{"compound": "hexagonal La3AlTiS7(10-10) slab", "space_group": "P63", "system": "top layer S, then S and La", "method": "r²SCAN", "perpendicular relaxation of the outermost sulfur atoms away from the slab's central plane [Å]": -0.26}
{"compound": "Pr2O2Te", "space_group": "I4/mmm", "system": "Pr vacancy", "method": "r2SCAN with HSE06 band edges", "remark": "further charges may be stable", "zero-phonon energy for electron capture at a centre of charge -2 [eV]": 1.79}